With HSE, we obtain for a neutral Co vacancy (V_Co) in cubic Co3Sn7 in Im-3m (40-atom cell) a density of electronic states g(E) within roughly 0.4 eV on either side of the Fermi level of 0.364 states/eV per atom.
Calculations on the tetragonal Ti4CrGe3(101) surface in I4/mcm (8.8 Å film) with HSE12s (remark: doubtful: it includes the strain energy of another functional's geometry) yield a surface energy of 2.07 J/m2.
Calculations on monoclinic RbGeF2Cl in P21/m with HSE yield a cell length a of 5.688 Å, a b-axis lattice constant of 6.248 Å, a cell parameter along the c axis of 7.561 Å, a crystallographic density Dx of 2.995 g/cm³, an average nearest-neighbor distance of 2.158 Å and a lattice angle β of the conventional cell of 107.2 degrees.
With GGA-PBEsol, we obtain for MgMo4Ir5 in P4/mmm an E_f of -0.31 eV per atom.